Compound; Space group; Method; Remark; Result
Ag2CdZn3Ga2S8; P1; r2SCAN; signs depend on the cell's orientation; "NLO coefficient d16 -0.22 pm/V; NLO coefficient d23 0.19 pm/V; NLO coefficient d14 0.18 pm/V; NLO coefficient d33 0.01 pm/V"
ZnInGaSe4; I-4; r2SCAN; signs depend on the cell's orientation; "NLO coefficient d14 38.3 pm/V; NLO coefficient d31 -5.27 pm/V"
Ga5P3Se3; Pmm2; r2SCAN; signs depend on the cell's orientation; "NLO coefficient d31 -43.9 pm/V; NLO coefficient d32 43.3 pm/V; NLO coefficient d33 -9.95 pm/V"
luzonite-type In0.25Ga0.75P; -; r2SCAN; signs depend on the cell's orientation; NLO coefficient d14 49.4 pm/V
Hg2BeTe3; Cmc21; r2SCAN; signs depend on the cell's orientation; "NLO coefficient d33 160 pm/V; NLO coefficient d32 -80.0 pm/V; NLO coefficient d31 -70.0 pm/V"
Cu2ZnSiSe3S; Cm; r2SCAN; signs depend on the cell's orientation; "NLO coefficient d32 21.5 pm/V; NLO coefficient d31 -13.2 pm/V; NLO coefficient d33 8.06 pm/V; NLO coefficient d11 5.67 pm/V; NLO coefficient d13 -1.09 pm/V; NLO coefficient d12 0.03 pm/V"
SiAs4Se8; F-43m; r2SCAN; signs depend on the cell's orientation; NLO coefficient d14 -24.0 pm/V
Bi2OS2; Cmc21; r2SCAN; signs depend on the cell's orientation; "NLO coefficient d33 57.0 pm/V; NLO coefficient d32 -18.9 pm/V; NLO coefficient d31 -10.9 pm/V"
Sr2B2S5; P1; r2SCAN; signs depend on the cell's orientation; "NLO coefficient d13 7.03 pm/V; NLO coefficient d23 6.49 pm/V; NLO coefficient d33 -4.50 pm/V; NLO coefficient d32 3.67 pm/V; NLO coefficient d12 -3.42 pm/V; NLO coefficient d22 -3.25 pm/V"
Ba2YGaS5; Cmc21; r2SCAN; signs depend on the cell's orientation; "NLO coefficient d31 -5.93 pm/V; NLO coefficient d32 4.84 pm/V; NLO coefficient d33 3.59 pm/V"
TlBiP2S6; P21; r2SCAN; signs depend on the cell's orientation; "NLO coefficient d22 -59.4 pm/V; NLO coefficient d16 -8.40 pm/V; NLO coefficient d14 4.19 pm/V; NLO coefficient d23 4.07 pm/V"
RhPS; P213; r2SCAN; signs depend on the cell's orientation; NLO coefficient d14 -4.63 pm/V